DFT results

Al-Ca compound Al₄Ca (space group I4/mmm), (111) top surface, current along [1-10], single crystal with fully diffuse surfaces by r²SCAN + a Boltzmann size-effect model (remark: not checked against measurements; its bulk resistivity comes from a calculation that missed its lab check) → 295 K resistivity of a 5 nm-thick film 35.1 μΩ·cm, 295 K resistivity of a 10 nm-thick film 26.5 μΩ·cm, 295 K resistivity of a 20 nm-thick film 22.0 μΩ·cm
InGaZnO₄ (amorphous, quench rate = 270 K/ps), O atom (bonded to 2 Ga and 1 Zn; 3.44 Å from the defect) at an O vacancy holding two H (charge 0; as two H on metals; the missing O was bonded to 2 In, 1 Ga and 1 Zn; nearest metals Ga at 1.8 Å, In at 2.2 Å, In at 2.3 Å, Zn at 2.3 Å and In at 3.6 Å) by HSE06 on r²SCAN geometries (remark: such values missed their lab check; a learned potential made the glass) → ¹⁷O quadrupolar coupling constant C_Q 5.56 MHz
gas-phase reaction Al(CH3)3 + SiH(OSiH3)3 → AlH(CH3)2 + Si(CH3)(OSiH3)3, second reactant: a molecular model of a hydride; surface modeled: silica by PW6B95-D3(BJ)//ωB97X-D3(BJ) (remark: not checked against measurements) → ΔH‡(298 K) relative to separated reactants on the singlet surface 63.9 kJ mol⁻¹
the aqueous cleavage of the Si-H bond of Si(OH)2F-H by HF2⁻, 3 further explicit waters, etchant at 1 mol/L, associative path by DLPNO-CCSD(T)/CBS//B3LYP-D4 plus ωB97M-V/SMD solvation (remark: this method missed its lab check; the change with temperature is unreliable) → log10 of the pseudo-first-order Eyring rate constant per bond in s⁻¹ at 80 °C and 1 mol/L etchant 2.6
bare Ru(0001) slab, Cl atom (bonded to 3 Ru of the surface; one of 3 alike) of reacted GeCl4 (split into ClGe (on Ru) and 3 × Cl (on Ru)), coverage 0.99 per nm² by PBEsol ΔSCF on r²SCAN+rVV10 geometries (remark: its lab check passed, but had no case like this; other products may be lower) → binding energy of the Cl 2p3/2 photoemission line (zero at the Fermi level, calibrated using one measured line) 198.92 eV
Mo(110) (clean surface), reaction [C6H5N]H* + TaCl5 → [C6H5N]TaCl4* + HCl at a full inhibitor layer of aniline (bound by aniline → C6H6N* + ½ H2; 2.6 per nm²), 1.54 nm² cell by r²SCAN+rVV10 → interatomic distance between the reacting hydrogen and chlorine atoms at the transition state 1.44 Å, interatomic distance between the reacting tantalum and nitrogen atoms at the transition state 1.90 Å, interatomic distance between the reacting nitrogen and hydrogen atoms at the transition state 1.53 Å, interatomic distance between the reacting tantalum and chlorine atoms at the transition state 3.79 Å
gas-phase DEA reaction ReO₃ + e⁻ → ReO₂⁻ + O by ωB97M-V//ωB97X-D3(BJ) (remark: not checked against measurements) → 0 K thermochemical limit for the reaction 3.76 eV
three-coordinated Si defect (2 × N, 1 × O neighbors) near the interface of Si(001) with Si₄O₅N₂, 1.9 Å into the amorphous Si4O5N2 from interface 1, total charge 0, reaction: Si• + H2 → Si-H + H by HISS (remark: one path at one site in one model; not checked against measurements) → barrier for the forward reaction 0.62 eV, reverse reaction barrier 0.25 eV, EFS − EIS 0.37 eV
an isolated pair of neutral Y and Os atoms, lowest electronic state found, classical scattering by the repulsive part of the potential, by centre-of-mass energy by scalar-relativistic r²SCAN (remark: not checked against measurements) → σm at 100 eV 4.77 Å², σm at 300 eV 3.23 Å², σm at 1000 eV 1.90 Å², σm at 3000 eV 1.06 Å²
the reactant complex of the gas-phase ligand exchange MoO2Cl2 + AlH(CH3)2 → MoH(O)2Cl + Al(CH3)2Cl, singlet by ωB97X-D3(BJ) → entropy relative to the separated reactants at 298 K and 1 bar -180.6 J/(mol K), additional inter-reactant Mo–Al bond distance 2.86 Å, Mo-Al MBO (additional reactant–reactant bond) 0.19, additional inter-reactant O–Al bond distance 1.95 Å, O-Al MBO (additional reactant–reactant bond) 0.48, sum of Hirshfeld atomic charges Σq over the fragment from reactant 1 0.08 e
gaseous VOCl2, name: dichlorooxovanadium by binary-encounter-Bethe (BEB) theory on Hartree-Fock orbitals with an ωB97M-V threshold (remark: not checked against measurements; its ionization threshold is unsure; Hartree-Fock's electronic state may differ from DFT's) → k_ion (Maxwellian electrons, kBT = 2 eV) 1.4e-16 m³/s, k_ion (Maxwellian electrons, kBT = 3 eV) 1.4e-15 m³/s, k_ion (Maxwellian electrons, kBT = 5 eV) 1.1e-14 m³/s, k_ion (Maxwellian electrons, kBT = 10 eV) 6.4e-14 m³/s
reaction Mo((CH3)3CN)(N(CH3)2)2* → Mo(N(CH3)2)2* + (CH3)3CN* on Si-terminated tetragonal MoSi2(112) by r²SCAN+rVV10//rev-vdW-DF2 (remark: the same calculation in rev-vdW-DF2 missed its lab check; the barrier may be far too high, as the path may not begin at the reactant's lowest pose) → reaction barrier measured from the adsorbed reactant 1.02 eV